amorphous ternary oxide containing indium and zinc in a mole ratio of 1 to 1, O atom (bonded to 4 Zn; 2.94 Å from the defect) at an O vacancy (charge +2; the missing O was bonded to 2 In and 1 Zn; nearest metals In at 2.0 Å, In at 2.1 Å, Zn at 2.8 Å, Zn at 3.3 Å and Zn at 3.5 Å) | HSE06 on r²SCAN geometries (remark: such values missed their lab check; a learned potential made the glass) | ¹⁷O quadrupole coupling constant (C_Q) 2.85 MHz
InP, Pt(In) | r²SCAN+rVV10 (remark: this charge state isn't settled) | Bader charge of the Pt atom in charge state +2 -0.23 e | Bader charge of the Pt atom in charge state -1 -0.34 e
amorphous SiO2 with 4.1 OH per 100 Å² of surface, reaction C3H9OSi* + H* → C3H10OSi at a full inhibitor layer of (diethylamino)trimethylsilane (bound by SiMe3(NEt2) + H* → SiC3H9* + C4H11N; 2.8 per nm²), 1.45 nm² cell | transition-state theory on r²SCAN+rVV10 (remark: this method missed its lab check on layers' densities and losses; one patch of a glass that a learned potential made; the slab has a lower form; with estimated vibrations) | EA (Arrhenius) for volatile product desorption at 250 °C 0.57 eV | log10 of the frequency factor for desorption of the gaseous product in s⁻¹ at 250 °C 17.4 | lg(k_des/s⁻¹) for gaseous product desorption, T = 250 °C 11.9
amorphous Ga-Zn oxide (Ga:Zn = 5:1), O atom (bonded to 2 Ga and 1 Zn; 2.77 Å from the defect) at an O vacancy holding one H (charge +1; as H on metal; the missing O was bonded to 2 Ga and 2 Zn; nearest metals Ga at 1.9 Å, Zn at 2.0 Å, Zn at 2.3 Å, Ga at 2.4 Å and Ga at 3.2 Å) | r2SCAN (remark: not checked against measurements; a learned potential made the glass; without the cell's charged background, about 0.2 eV higher per unit of positive charge; with the core hole its sign may differ) | O 1s binding energy shift in the initial-state approximation, relative to the O mean in the pristine film 0.54 eV | initial-state O 1s core-level binding energy shift relative to the same atom in the defect-free structure 0.15 eV
monoclinic HfO2 (space group P21/c), H on O's site, threefold O site, charge -1, H relaxed off the site, no free-carrier scattering, 1e20 defects/cm³, axes a < b < c | PBEsol (partly with r²SCAN force constants) + T-matrix and Boltzmann transport (remark: the same calculation in r2SCAN missed its lab check on dopants that give free carriers; the defect's scattering is probably a little low; the change in the bonds probably reaches beyond the atoms calculated; the host's anharmonic force constants fit less well than usual; rough, as an atom is too loosely held to be harmonic) | a-axis phonon thermal conductivity at 300 K 10.2 W/(m·K) | κph (∥ b, T = 300 K) 11.3 W/(m·K) | phonon thermal conductivity normal to the (001) plane at 300 K 8.91 W/(m·K)
the reaction Ta((CH3)3CN)(N(CH3)2)2(NH3)* → Ta((CH3)3CN)(N(CH3)2)(NH3)* + N(CH3)2* on N-terminated ε-TaN(10-11) | r²SCAN+rVV10//rev-vdW-DF2 (remark: this method puts whole depositions too far uphill) | ΔrE for separately adsorbed species -1.01 eV
bixbyite In2O3 (space group Ia-3), H(i), charge +1, C1 symmetry, atom: the defect's H, with 1 O as neighbours | r2SCAN | largest eigenvalue of the on-site force-constant matrix (all other atoms held fixed) 37.8 eV/Å² | on-site force constant along the intermediate principal axis (all other atoms fixed) 3.87 eV/Å² | lowest eigenvalue of the single-atom Hessian (all other atoms frozen) 2.72 eV/Å² | harmonic zero-point energy difference (H minus D) 90 meV
the reaction MoO(OH)I2* → MoOI2* + OH* on Mo(111) | optB88-vdW//rev-vdW-DF2 (remark: the same calculation in rev-vdW-DF2 missed its lab check; the barrier may be far too high, as the path may not begin at the reactant's lowest pose; only an estimate, as no saddle converged) | activation energy from the adsorbed reactant 0.94 eV
gaseous WCp2H, name: bis(cyclopentadienyl)hydridotungsten | ωB97M-V without VV10//ωB97X-D3(BJ) | net dipole moment 1.08 D
first-order saddle point on the gas-phase potential energy surface for HfI4 + SiCl(OSiH3)3 → HfClI3 + SiI(OSiH3)3, singlet path; second reactant: a molecular model of a chloride; surface modeled: silica | ωB97X-D3(BJ) (remark: another of the model's groups binds in the highest saddle, which may lie too low) | Hf···I separation in the bond undergoing cleavage 2.89 Å | Mayer bond order (MBO) of the Hf–I bond being broken 0.65 | Si···Cl separation in the bond undergoing cleavage 2.27 Å | Mayer bond order (MBO) of the Si–Cl bond being broken 0.74 | distance between the Hf and Cl atoms of the bond being made 2.63 Å | BO_Mayer(Hf–Cl) of the forming bond 0.49
Pd2Al3 (space group P-3m1), Pd(i) | PBEsol + dilute-defect thermodynamics (remark: not checked against measurements) | low-temperature effective formation energy at exact stoichiometry 0.57 eV
neutral Fe atom interacting with a neutral Rb atom in vacuum, lowest electronic state found, relative to the separate atoms | scalar-relativistic r²SCAN (remark: not checked against measurements) | interaction energy ΔE_int at 1.2 Å 44.48 eV | interaction energy ΔE_int at 1.3 Å 28.51 eV | interaction energy ΔE_int at 1.4 Å 18.33 eV | interaction energy ΔE_int at 1.5 Å 11.85 eV | interaction energy ΔE_int at 1.6 Å 7.792 eV | interaction energy ΔE_int at 1.8 Å 3.533 eV
sapphire (Al2O3), C(O)-H(i) complex, charge -1, atom: C with 1 H at 1.08 Å and 4 Al at 1.88 to 1.97 Å, part of the defect | r²SCAN ΔSCF (remark: such values missed their lab check) | initial-state C 1s binding-energy shift with respect to the C_Al defect with charge +1 -11.66 eV
thermal ALD of CoAl on Al/Co-terminated CoAl(110) from Co(iPr-amd)2, then Al(CH3)3, doses: 10 Pa for 2 s then 100 Pa for 10 s, with 5 s purges, iPr-amd: N,N'-diisopropylacetamidinate | a mean-field microkinetic model on r²SCAN+rVV10//rev-vdW-DF2 (worse than guessing on published processes) (remark: this model missed its lab check; the precursor already loosens a ligand as it lands; the model has no sink for the precursor's carbon, so any that stays limits growth; the precursor may be bound too weakly, as this method favours another spin; the slab's lower magnetic state isn't used; no growth of CoAl, with solid C favoured; that may be false, as this functional puts deposition too far uphill; not yet steady) | net Al gain per ALD cycle at a substrate temperature of 400 °C 0.20 atoms/nm² | net Co gain per ALD cycle at a substrate temperature of 400 °C 0.00 atoms/nm²
near-interfacial oxygen vacancy in the Al2O3/GaN(0001) system, 3.1 Å into the amorphous Al2O3 from interface 1, the Ga face, (0001), of GaN against Al2O3, at a site bonded to 3 Al | HISS (remark: one site in one model; a metastable level in HSE06; not converged with the cell's size; a lower structure may be missing; the same calculation in HSE06 missed its lab check) | ε(+2/+1) − E_VBM, GaN 3.31 eV
gaseous ScF, name: scandium monofluoride | CCSD(T)//ωB97X-D3(BJ) (remark: not checked against measurements) | vertical electron affinity 0.67 eV | EA (adiabatic) 0.76 eV | vertical electron detachment energy of the anion 0.92 eV
amorphous indium gallium zinc oxide with an atomic ratio of In:Ga:Zn = 3:1:1, O atom (bonded to 3 Ga; 1.79 Å from the defect) at interstitial H (charge -1; as a hydroxyl; nearest metals Zn at 2.3 Å, Zn at 2.4 Å, Ga at 2.5 Å, Ga at 2.6 Å and In at 2.6 Å) | r2SCAN (remark: such values missed their lab check; a learned potential made the glass; it may ionize in a larger cell; metals trap two of the electrons, and in HSE06 such forms are almost never as stable as charge +1) | ¹⁷O quadrupole coupling constant (C_Q) 4.61 MHz | quadrupole asymmetry parameter η 0.35
monoclinic ZrO2 (space group P21/c), As on O's site, charge +2, spin 1/2, on the O site with 3 Zr at a mean 2.09 Å, about C1 symmetry, nucleus: Zr with 6 O at 2.05 to 2.21 Å and 1 As at 2.58 Å, 2.58 Å from the atom with the most spin | r²SCAN on HSE06 geometries (remark: this charge is never the stable one; the isotropic part is numerically unsure by about 3 MHz; the isotropic part lacks core polarization; in a test radical the isotropic part was over 25% off the all-electron value) | ⁹¹Zr isotropic hyperfine coupling constant -6.60 MHz
an isolated pair of neutral Mg and Rb atoms, lowest electronic state found, relative to the separate atoms | scalar-relativistic LDA (remark: not checked against measurements) | interaction energy ΔE_int at 3 Å 0.197 eV | interaction energy ΔE_int at 3.25 Å -0.048 eV | interaction energy ΔE_int at 3.5 Å -0.170 eV
low-density non-crystalline InGaZnO4 (mass density 4.75 g/cm³), O atom (bonded to 2 In and 1 Ga at 1.82 to 2.31 Å), defect-free, quenched sample 1 | LAK on r²SCAN geometries (remark: such values missed their lab check; a learned potential made the glass) | ¹⁷O quadrupole coupling constant (C_Q) 4.35 MHz
reaction Mo(N(CH3)2)N* + H* → MoN* + HN(CH3)2* on Mo/N-terminated β-Mo2N(001) | harmonic transition-state theory on optB88-vdW//rev-vdW-DF2 (remark: the same calculation in rev-vdW-DF2 missed its lab check on barriers; the saddle is only one stage's, and another may be higher; DFT didn't follow the whole path) | base-10 logarithm of the per-site forward rate constant in s⁻¹ at 200 °C and unit coverages -6.3 | base-10 logarithm of the per-site forward rate constant in s⁻¹ at 300 °C and unit coverages -3.0 | base-10 logarithm of the per-site forward rate constant in s⁻¹ at 400 °C and unit coverages -0.7 | log10 of the reverse reaction rate per site in s⁻¹ at unit coverages and 300 °C 5.3
B3 AlP, Cl(i) | r²SCAN with HSE06 band edges (remark: a lower state may be missing) | (+/-) level relative to the valence band maximum 1.55 eV | (+/-) level's depth below the conduction band minimum 0.73 eV
neutral F atom interacting with a neutral Cs atom in vacuum, lowest electronic state found, positive if the Cs end is positive | scalar-relativistic r²SCAN | dipole moment at a separation of 1.1 Å -0.57 D | dipole moment at a separation of 1.2 Å -0.71 D | dipole moment at a separation of 1.3 Å -0.65 D | dipole moment at a separation of 1.4 Å -0.38 D | dipole moment at a separation of 1.5 Å 0.14 D | dipole moment at a separation of 1.6 Å 0.90 D
an adatom of Cu on free-standing monolayer 1T-SnS2 | r²SCAN+rVV10 + spin-orbit coupling (remark: such values missed their lab check) | (2+/+) level relative to the valence band maximum -0.77 eV | (2+/+) level's depth below the conduction band minimum 2.73 eV | (+2/+1) charge transition level relative to the vacuum level -7.88 eV | (+/0) level relative to the valence band maximum 1.22 eV | (+/0) level's depth below the conduction band minimum 0.74 eV | (+1/0) charge transition level relative to the vacuum level -5.89 eV